[scalar-relativistic CCSD(T)] an isolated pair of neutral Ne and Mg atoms, lowest electronic state found, relative to the separate atoms (remark: not checked against measurements): interaction energy ΔE_int at 2.4 Å = 0.359 eV, interaction energy ΔE_int at 2.6 Å = 0.234 eV, interaction energy ΔE_int at 2.8 Å = 0.147 eV, interaction energy ΔE_int at 3 Å = 0.090 eV, interaction energy ΔE_int at 3.25 Å = 0.045 eV
[scalar-relativistic MP2] an isolated pair of neutral P and As atoms, lowest electronic state found, relative to the separate atoms (remark: not checked against measurements): interaction energy ΔE_int at 1.1 Å = 52.64 eV, interaction energy ΔE_int at 1.2 Å = 33.23 eV, interaction energy ΔE_int at 1.3 Å = 19.69 eV, interaction energy ΔE_int at 1.4 Å = 10.42 eV, interaction energy ΔE_int at 1.5 Å = 4.273 eV, interaction energy ΔE_int at 1.6 Å = 0.336 eV
[scalar-relativistic ωB97M-V] isolated neutral C–Kr atom pair, lowest state found, E(AB) − E(A) − E(B) (remark: not checked against measurements): interaction energy ΔE_int at 0.9 Å = 72.09 eV, interaction energy ΔE_int at 1 Å = 44.91 eV, interaction energy ΔE_int at 1.1 Å = 27.95 eV, interaction energy ΔE_int at 1.2 Å = 17.47 eV, interaction energy ΔE_int at 1.3 Å = 11.02 eV, interaction energy ΔE_int at 1.4 Å = 7.034 eV
[scalar-relativistic LDA] isolated neutral B–Cd atom pair, lowest state found, E(AB) − E(A) − E(B) (remark: not checked against measurements): interaction energy ΔE_int at 1.5 Å = 4.124 eV, interaction energy ΔE_int at 1.6 Å = 2.253 eV, interaction energy ΔE_int at 1.8 Å = 0.168 eV, interaction energy ΔE_int at 2 Å = -0.676 eV, interaction energy ΔE_int at 2.2 Å = -0.926 eV
[scalar-relativistic ωB97M-V] isolated neutral B–O atom pair, lowest state found, E(AB) − E(A) − E(B) (remark: not checked against measurements): interaction energy ΔE_int at 0.05 Å = 8368.3 eV, interaction energy ΔE_int at 0.07 Å = 5372.6 eV, interaction energy ΔE_int at 0.1 Å = 3243.3 eV, interaction energy ΔE_int at 0.125 Å = 2299.2 eV, interaction energy ΔE_int at 0.15 Å = 1695.7 eV, interaction energy ΔE_int at 0.2 Å = 995.1 eV
[scalar-relativistic Hartree-Fock] isolated neutral Sr–Tc atom pair, lowest state found, E(AB) − E(A) − E(B) (remark: not checked against measurements): interaction energy ΔE_int at 2.2 Å = 3.294 eV, interaction energy ΔE_int at 2.4 Å = 2.425 eV
[scalar-relativistic ωB97M-V] isolated neutral Ti–Ba atom pair, lowest state found, E(AB) − E(A) − E(B) (remark: not checked against measurements): interaction energy ΔE_int at 0.3 Å = 7777.8 eV, interaction energy ΔE_int at 0.35 Å = 5261.1 eV, interaction energy ΔE_int at 0.4 Å = 3713.6 eV, interaction energy ΔE_int at 0.45 Å = 2702.3 eV, interaction energy ΔE_int at 0.5 Å = 1973.8 eV, interaction energy ΔE_int at 0.6 Å = 1080.0 eV
[scalar-relativistic PBE0] isolated neutral Tc–Ta atom pair, lowest state found, E(AB) − E(A) − E(B) (remark: not checked against measurements): interaction energy ΔE_int at 0.8 Å = 610.7 eV, interaction energy ΔE_int at 0.9 Å = 357.0 eV, interaction energy ΔE_int at 1 Å = 209.7 eV
[scalar-relativistic r2SCAN] isolated neutral Sr–In atom pair, lowest state found, E(AB) − E(A) − E(B) (remark: not checked against measurements): interaction energy ΔE_int at 0.7 Å = 940.9 eV, interaction energy ΔE_int at 0.8 Å = 568.7 eV, interaction energy ΔE_int at 0.9 Å = 349.1 eV, interaction energy ΔE_int at 1 Å = 222.2 eV, interaction energy ΔE_int at 1.1 Å = 146.6 eV, interaction energy ΔE_int at 1.2 Å = 99.28 eV
[scalar-relativistic LDA] isolated neutral N–Au atom pair, lowest state found, E(AB) − E(A) − E(B) (remark: not checked against measurements): interaction energy ΔE_int at 0.5 Å = 852.6 eV, interaction energy ΔE_int at 0.6 Å = 468.0 eV, interaction energy ΔE_int at 0.7 Å = 261.4 eV, interaction energy ΔE_int at 0.8 Å = 149.3 eV, interaction energy ΔE_int at 0.9 Å = 86.75 eV, interaction energy ΔE_int at 1 Å = 50.31 eV
[scalar-relativistic ωB97M-V] an isolated pair of neutral Na and Cs atoms, lowest electronic state found, relative to the separate atoms (remark: not checked against measurements): interaction energy ΔE_int at 0.2 Å = 10571.2 eV, interaction energy ΔE_int at 0.25 Å = 6520.1 eV, interaction energy ΔE_int at 0.3 Å = 4339.7 eV, interaction energy ΔE_int at 0.4 Å = 2141.7 eV, interaction energy ΔE_int at 0.45 Å = 1550.8 eV, interaction energy ΔE_int at 0.5 Å = 1152.2 eV
[scalar-relativistic Hartree-Fock] an isolated pair of neutral Ne and Nb atoms, lowest electronic state found, relative to the separate atoms (remark: not checked against measurements): interaction energy ΔE_int at 1.8 Å = 2.582 eV, interaction energy ΔE_int at 2 Å = 1.132 eV, interaction energy ΔE_int at 2.2 Å = 0.552 eV, interaction energy ΔE_int at 2.4 Å = 0.312 eV, interaction energy ΔE_int at 2.6 Å = 0.200 eV
[scalar-relativistic LDA] isolated neutral Li–Os atom pair, lowest state found, E(AB) − E(A) − E(B) (remark: not checked against measurements; lacks spin-orbit coupling, which matters here): interaction energy ΔE_int at 0.7 Å = 119.0 eV, interaction energy ΔE_int at 0.8 Å = 70.73 eV, interaction energy ΔE_int at 0.9 Å = 42.15 eV, interaction energy ΔE_int at 1 Å = 25.08 eV, interaction energy ΔE_int at 1.1 Å = 14.95 eV, interaction energy ΔE_int at 1.2 Å = 9.024 eV
[scalar-relativistic CCSD(T)] isolated neutral Cu–Bi atom pair, lowest state found, E(AB) − E(A) − E(B) (remark: not checked against measurements; lacks spin-orbit coupling, which matters here): interaction energy ΔE_int at 1.8 Å = 3.478 eV, interaction energy ΔE_int at 2 Å = 0.024 eV, interaction energy ΔE_int at 2.2 Å = -1.309 eV
[scalar-relativistic Hartree-Fock] an isolated pair of neutral Mo and Pb atoms, lowest electronic state found, relative to the separate atoms (remark: not checked against measurements): interaction energy ΔE_int at 0.4 Å = 7869.0 eV, interaction energy ΔE_int at 0.45 Å = 5498.6 eV, interaction energy ΔE_int at 0.5 Å = 3946.0 eV, interaction energy ΔE_int at 0.6 Å = 2186.9 eV, interaction energy ΔE_int at 0.7 Å = 1280.9 eV, interaction energy ΔE_int at 0.8 Å = 764.3 eV
[scalar-relativistic Hartree-Fock] isolated neutral Pd–Te atom pair, lowest state found, E(AB) − E(A) − E(B) (remark: not checked against measurements): interaction energy ΔE_int at 0.8 Å = 673.0 eV, interaction energy ΔE_int at 0.9 Å = 424.5 eV, interaction energy ΔE_int at 1 Å = 274.7 eV, interaction energy ΔE_int at 1.1 Å = 178.7 eV, interaction energy ΔE_int at 1.2 Å = 114.6 eV, interaction energy ΔE_int at 1.3 Å = 73.38 eV
[scalar-relativistic r2SCAN] isolated neutral Co–Se atom pair, lowest state found, E(AB) − E(A) − E(B) (remark: not checked against measurements): interaction energy ΔE_int at 0.6 Å = 814.1 eV, interaction energy ΔE_int at 0.7 Å = 474.2 eV, interaction energy ΔE_int at 0.8 Å = 281.0 eV
[scalar-relativistic ωB97M-V] isolated neutral O–Mo atom pair, lowest state found, E(AB) − E(A) − E(B) (remark: not checked against measurements): interaction energy ΔE_int at 1 Å = 34.11 eV, interaction energy ΔE_int at 1.1 Å = 16.95 eV, interaction energy ΔE_int at 1.2 Å = 6.777 eV, interaction energy ΔE_int at 1.3 Å = 0.749 eV, interaction energy ΔE_int at 1.4 Å = -2.680 eV, interaction energy ΔE_int at 1.5 Å = -4.307 eV
[scalar-relativistic PBE0] isolated neutral Si–Sc atom pair, lowest state found, E(AB) − E(A) − E(B) (remark: not checked against measurements): interaction energy ΔE_int at 0.45 Å = 908.7 eV, interaction energy ΔE_int at 0.5 Å = 675.3 eV, interaction energy ΔE_int at 0.6 Å = 403.2 eV, interaction energy ΔE_int at 0.7 Å = 262.6 eV, interaction energy ΔE_int at 0.8 Å = 177.9 eV, interaction energy ΔE_int at 0.9 Å = 117.4 eV
[scalar-relativistic MP2] an isolated pair of neutral Ga and Ir atoms, lowest electronic state found, relative to the separate atoms (remark: not checked against measurements; lacks spin-orbit coupling, which matters here): interaction energy ΔE_int at 1 Å = 177.4 eV, interaction energy ΔE_int at 1.1 Å = 110.4 eV, interaction energy ΔE_int at 1.2 Å = 68.84 eV, interaction energy ΔE_int at 1.3 Å = 41.94 eV, interaction energy ΔE_int at 1.4 Å = 25.03 eV, interaction energy ΔE_int at 1.5 Å = 14.08 eV
[scalar-relativistic CCSD(T)] isolated neutral F–Ir atom pair, lowest state found, E(AB) − E(A) − E(B) (remark: not checked against measurements; lacks spin-orbit coupling, which matters here): interaction energy ΔE_int at 0.8 Å = 175.0 eV, interaction energy ΔE_int at 0.9 Å = 103.4 eV, interaction energy ΔE_int at 1 Å = 60.95 eV, interaction energy ΔE_int at 1.1 Å = 34.59 eV, interaction energy ΔE_int at 1.2 Å = 18.19 eV, interaction energy ΔE_int at 1.3 Å = 8.201 eV
[scalar-relativistic MP2] an isolated pair of neutral He and Rh atoms, lowest electronic state found, relative to the separate atoms (remark: not checked against measurements): interaction energy ΔE_int at 1.4 Å = 1.251 eV, interaction energy ΔE_int at 1.5 Å = 0.525 eV, interaction energy ΔE_int at 1.6 Å = 0.173 eV, interaction energy ΔE_int at 1.8 Å = 0.136 eV, interaction energy ΔE_int at 2 Å = 0.101 eV, interaction energy ΔE_int at 2.2 Å = 0.253 eV
[scalar-relativistic Hartree-Fock] isolated neutral Mg–Nb atom pair, lowest state found, E(AB) − E(A) − E(B) (remark: not checked against measurements): interaction energy ΔE_int at 1.1 Å = 68.52 eV, interaction energy ΔE_int at 1.2 Å = 46.79 eV, interaction energy ΔE_int at 1.3 Å = 32.27 eV, interaction energy ΔE_int at 1.4 Å = 22.65 eV, interaction energy ΔE_int at 1.5 Å = 16.03 eV, interaction energy ΔE_int at 1.6 Å = 11.36 eV
[scalar-relativistic LDA] isolated neutral Lu–Au atom pair, lowest state found, E(AB) − E(A) − E(B) (remark: not checked against measurements): interaction energy ΔE_int at 1 Å = 287.0 eV, interaction energy ΔE_int at 1.1 Å = 176.0 eV, interaction energy ΔE_int at 1.2 Å = 109.4 eV, interaction energy ΔE_int at 1.3 Å = 68.45 eV, interaction energy ΔE_int at 1.4 Å = 42.50 eV, interaction energy ΔE_int at 1.5 Å = 25.92 eV